Computed values

One impact of a neutral 15 eV Ar atom on reconstructed amorphous Al$_{2}$O$_{3}$ with F (incident along the normal, aimed at a point 0.1 Å from the highest atom, which is F, on a line that passes 0.07 Å from F 1.3 Å above the top and 0.98 Å from Al at the top, slab at 0 K, depths below the host's highest atom, negative above it) was studied in r2SCAN molecular dynamics (remark: one trajectory, not a mean; a learned potential made the glass), where its projectile depth d(t = 1.3 fs) equals -4.56 Å, its projectile depth d(t = 8.9 fs) equals -3.91 Å, its projectile depth d(t = 16.7 fs) equals -3.26 Å, its projectile depth d(t = 24 fs) equals -2.76 Å, its projectile depth d(t = 28 fs) equals -2.58 Å and its projectile depth d(t = 63.1 fs) equals -1.95 Å.

A Li interstitial paired with a Mg substitutional on Si in quartz (silica) (P3$_{2}$21) (in its lowest form at each charge) was studied in DD-r2SCAN (remark: the supercell may bias an open shell's anisotropy; not checked against measurements), where its lowest eigenvalue of the elastic dipole tensor in charge state 0 (positive for lattice expansion) equals 0.2 eV, its intermediate principal elastic dipole component, charge 0 (sign convention: positive = expansive) equals 4.7 eV and its highest principal component of the elastic dipole tensor, P$_{max}$ (charge state 0, positive for expansion of the host) equals 10.6 eV.

Sn on a lattice site paired with N on a lattice site in diamond-cubic germanium (Fd$\bar{3}$m) (at the measured lattice, charge +1, C3v symmetry) was studied in HSE06, where its N–Ge separation averaged over 3 neighbours of the defect's nitrogen atom (64-site supercell, single-k-point sampling) equals 2.096 Å.

Within LAK on r2SCAN geometries, an O atom (bonded to 3 Ga and 1 Zn; 2.68 Å from the defect) at interstitial H (charge -1; as H on metal; nearest metals Ga at 1.6 Å, Ga at 2.4 Å, Zn at 3.0 Å, Zn at 3.2 Å and Zn at 3.3 Å) in amorphous Ga-Zn-O with Ga:Zn = 1:2 (remark: such values missed their lab check; a learned potential made the glass; usually not the lowest form at this charge; includes a lasting rearrangement of the glass) is found to have a ¹⁷O quadrupolar coupling constant C_Q of 3.43 MHz.

interstitial C near the interface of SiO2 on Si(001) (model 2) (1.3 Å into the Si from interface 1, bonded to 3 Si at charge +1, bonded to 3 Si at charge -2) was studied in HSE06 (remark: one site in one model; shallow levels aren't counted), where its equilibrium charge state for any Fermi level position in the Si gap equals 0.00 e.

Within r²SCAN, an O atom (bonded to 3 Ga; 3.08 Å from the defect) at an O vacancy holding one H (charge -1; as H on metal; the missing O was bonded to 3 Ga; nearest metals Ga at 1.8 Å, Ga at 1.8 Å, Ga at 1.9 Å, Zn at 3.6 Å and Ga at 3.6 Å) in amorphous Ga-Zn-O with Ga:Zn = 5:1 (remark: such values missed their lab check; a learned potential made the glass; metals trap two of the electrons) is found to have a ¹⁷O quadrupolar coupling constant C_Q of 5.41 MHz and a η$_{Q}$ of 0.29.

An ordered monolayer of the thiol C7H8S (R-SH → RS* + ½ H2, R = benzyl) on bare Rh(111) (4.6 molecules per nm², 2 per cell) was studied in rev-vdW-DF2 (remark: this kind of calculation missed its lab check; such tilts were far too large), where its average cant angle of the tails, measured from the surface normal equals 19.5 deg.

Within HSE06, a Ge substitutional on Al paired with a Ga substitutional on Al in wurtzite aluminum nitride (P6$_{3}$mc) (charge 0, spin 1/2, about Cs symmetry, nucleus: N with 4 Al at 1.88 to 1.89 Å, 4.8 Å from the atom with the most spin) (remark: this charge is never the stable one) is found to have a ¹⁴N nuclear quadrupole coupling constant of -0.15 MHz, a quadrupolar asymmetry parameter η$_{Q}$ of 0.85, a net spin within the atom's Voronoi cell of 0.010 electrons, a net s-electron spin within the atom's projector augmented-wave sphere of 0.003 electrons and a net p-electron spin within the atom's projector augmented-wave sphere of 0.004 electrons.

An O atom (bonded to 2 Ga and 1 Zn; 3.09 Å from the defect) at an O vacancy (charge 0; the missing O was bonded to 3 Ga; nearest metals Ga at 2.2 Å, Ga at 2.3 Å, Ga at 2.3 Å, Zn at 2.8 Å and Ga at 3.1 Å) in amorphous In-Ga-Zn oxide (In:Ga:Zn = 1:4:1) was studied in r²SCAN (remark: such values missed their lab check; a learned potential made the glass; includes a lasting rearrangement of the glass), where its ¹⁷O quadrupolar coupling constant C_Q equals -5.14 MHz and its η$_{Q}$ equals 0.86.

Within DD-PBE0 on HSE06 geometries, a F substitutional on O paired with a F substitutional on O in ordered Hf$_{0.5}$Zr$_{0.5}$O$_{2}$ (Pc) (polar orthorhombic phase, Hf and Zr in alternate (001) planes, charge +1, spin 1/2, on the O site with 1 Hf and 2 Zr at a mean 2.11 Å and the O site with 2 Hf and 1 Zr at a mean 2.11 Å, about C1 symmetry) (remark: this charge is never the stable one) is found to have a spin population summed over all F atoms of 0.04 electrons, a spin population summed over all Hf atoms of 0.10 electrons, a spin population summed over all O atoms of 0.26 electrons and a spin population summed over all Zr atoms of 0.60 electrons.

An N atom (in C8H19N2OW; bonded to C and W) of the adsorbed product of the step O-W(NtBu)2(NMe2)* + H2O → O-W(NtBu)2(OH)* + HNMe2 (earlier: W(NtBu)2(NMe2)2 binds at O-H and loses NMe2 as HNMe2) on amorphous InGaZnO$_{4}$ with 6.9 OH groups/nm² (coverage 0.86 per nm²) was studied in r2SCAN+rVV10 (remark: one small patch, and a learned potential made the glass; the surface is metastable, as it has a lower form; the product may have lower forms), where its N–C bond length equals 1.44 Å, its N–W bond length equals 1.75 Å and its vertical distance above the highest heavy atom of the adsorbate-free surface equals 1.7 Å.

Within harmonic transition-state theory on rev-vdW-DF2, the reaction Hf(CpH)* → Hf* + CpH* on Hf/N-terminated HfN(100) (remark: this method missed its lab check on barriers; DFT didn't follow the whole path) is found to have a log10(k$_{f}$/s⁻¹) at 200 °C of -12.1, a log10(k$_{f}$/s⁻¹) at 300 °C of -7.9, a log10(k$_{f}$/s⁻¹) at 400 °C of -5.0 and a log10 of the reverse reaction rate per site in s⁻¹ at unit coverages and 300 °C of 1.9.

the product complex of the gas-phase ligand exchange NiCl2 + Al(N(CH3)2)3 → Ni(N(CH3)2)Cl + Al(N(CH3)2)2Cl (triplet) was studied in PW6B95-D3(BJ)//ωB97X-D3(BJ) (ωB97X-V for some structures) (remark: not checked against measurements), where its H$_{rel}$ (298 K, separated reactants as zero) equals -234.5 kJ mol⁻¹.

the reaction SiH3CH3* → CH3* + SiH3* on Si-terminated IrSi(011) (axes b < a < c) precovered with 5.1 F per nm² (1.57 nm² cell) was studied in optB88-vdW//rev-vdW-DF2 (remark: the same calculation in rev-vdW-DF2 missed its lab check on clean surfaces' barriers; the barrier may be too high, as the path starts above the reactants' lowest state; the surface itself rearranges; the layer rearranges into a higher form than its reference, and a lower one may exist; the clean surface's value is doubtful), where its transition-state energy relative to that on the clean surface, both referenced to the gas phase equals 1.00 eV.

Within r2SCAN+rVV10//rev-vdW-DF2, solid Cr(C11H10)(CO)3 (C11H10 has SMILES C1=CC2CC1c1ccccc12) (molecular crystal, space group Pna21, 4 formula units per primitive cell) (remark: the same calculation in rev-vdW-DF2 missed its lab check on differences between like compounds) is found to have a sublimation energy at 0 K without ZPE of 122.6 kJ mol⁻¹ and a heat of sublimation at 298 K of 116.6 kJ mol⁻¹.

the gas-phase protolysis GaF2I + HI → GaFI2 + HF was studied in ωB97X-D3(BJ), where its 298 K reaction entropy at 1 bar equals -5.9 J/(mol K) and its ZPE correction to ΔH$_{rxn}$ equals 6.7 kJ mol⁻¹.

A C atom (in C3H9Si; bonded to 3 H and Si; C-Si 1.87 Å; one of 2 alike) of reacted SiMe3Cl (split into C3H9Si (on O) and Cl (on Y)) on Y$_{2}$O$_{3}$(111) (bixbyite, fluorinated, bridging F at 3.1 nm⁻²) (coverage 0.52 per nm²) was studied in r2SCAN ΔSCF on r2SCAN+rVV10 geometries (remark: its lab check passed, but had no case like this; other products may be lower), where its BE(C 1s) relative to E$_{vac}$ of the surface prior to adsorption (single-line experimental calibration) equals 289.40 eV.

Ru on Pb's site in rock-salt PbSe (Fm-3m) was studied in r2SCAN+rVV10 with HSE06 band edges (remark: such peaks were too low in GaN; this method missed its lab check on levels), where its photoluminescence peak energy for radiative recombination of a valence-band hole with the defect in charge state 0 equals 0.35 eV.

single Se atom on free-standing graphene, divacancy with 4 rim C → O substitutions was studied in r2SCAN+rVV10 (remark: bonds of the sheet break open; the atom probably desorbs more easily than it passes), where its zero-point energy correction to the permeation barrier from the adsorption site equals 0.01 eV.

Within HSE06 on r2SCAN geometries, an O atom (bonded to 3 In; 2.82 Å from the defect) at interstitial H (charge -1; as a hydroxyl; nearest metals In at 2.5 Å, In at 2.6 Å, In at 2.8 Å, In at 2.8 Å and In at 3.0 Å) in am-In$_{2}$O$_{3}$ (remark: such values missed their lab check; a learned potential made the glass; it may ionize in a larger cell; metals trap two of the electrons, and in HSE06 such forms are almost never as stable as charge +1; includes a lasting rearrangement of the glass) is found to have a ¹⁷O quadrupolar coupling constant C_Q of 3.72 MHz.

a Ge vacancy near the SiO$_{2}$/Ge(001) interface (4.9 Å into the Ge from interface 1, at a site bonded to 4 Ge) was studied in HSE06 (remark: one site in one model; a nearby site is lower; a lower state of another sort isn't counted; not converged with the cell's size; this method missed its lab check), where its defect effective U parameter centered on charge state -3 equals 0.30 eV.

Within r2SCAN+rVV10, the etch step SF6(g) → F and SF5, at the surface (SF6 breaking its S-F bond) on sphalerite-type ZnS(110), clean surface (1.22 nm² cell) (remark: not checked against measurements) is found to have an adsorption energy before reaction (negative if bound) of -0.32 eV and an energy of reaction at the most stable site found, referenced to the separated reactants of 0.74 eV.

Within r²SCAN, an In atom (neighbours O at 2.12, 2.13, 2.13, 2.17 and 2.18 Å; nearest metal Zn at 2.99 Å; 2.37 Å from the defect) at an O vacancy (charge +2; the missing O was bonded to 2 In and 1 Ga; nearest metals Ga at 2.1 Å, In at 2.4 Å, In at 2.4 Å, In at 3.5 Å and Ga at 3.7 Å) in amorphous 3:2:1 indium-gallium-zinc oxide (remark: such values missed their lab check, which had only other elements; a learned potential made the glass) is found to have an indium-115 quadrupolar coupling C_Q of 184 MHz and a η$_{Q}$ of 0.66.

Within LAK ΔSCF on r2SCAN geometries, an O atom (neighbours Ga at 1.87 Å (which has 4 O), Ga at 1.89 Å (4 O), Ga at 1.92 Å (5 O)) in amorphous Ga-Zn-O with Ga:Zn = 2:1 (defect-free, quenched sample 6) (remark: not checked against measurements; a learned potential made the glass) is found to have an oxygen 1s core-level binding energy minus its mean value in the film without defects of 0.50 eV.